{"formula": "H2 adsorbed on (111)-oriented, Al/Sc-terminated Al3Sc after prior adsorption of 8.6 CH3 per nm²", "case": "surface cell area 1.16 nm²", "xc": "rev-vdW-DF2", "H-H bond length of the adsorbed species [Å]": 0.75}
{"formula": "H2 adsorbed on (110)-oriented, Al/Co-terminated CoAl after prior adsorption of 7.7 CH3 per nm²", "case": "surface cell area 0.91 nm²", "xc": "rev-vdW-DF2", "remark": "it may split as it lands", "H-H bond length of the adsorbed species [Å]": 0.75}